Computed values

| Crystal | Symmetry | Case | Functional | Remark | Result |
|---|---|---|---|---|---|
| GaIn2Sc3N6 | C2 | - | DFT (PBEsol) | doubtful: it includes the strain energy of another functional's geometry | ScInN2–ScGaN2 mixing energy (C2 endmembers as reference) 10.22 meV atom⁻¹ |
| NbZrTa2HfC5 | Imm2 | (010)-oriented surface, d_slab = 6.8 Å | DFT (PBEsol) | - | γ_surf 1.71 J/m^2 |
| FeCo3B2 | Fmm2 | (110) surface, 7.3 Å film | r2SCAN meta-GGA | doubtful: it includes the strain energy of another functional's geometry | γ_surf 2.70 J/m^2 |
| NiPdGeSi | Pmn21 | - | MACE-MPA-0 (machine-learned potential) | - | cell volume per atom 14.2 Å³/atom |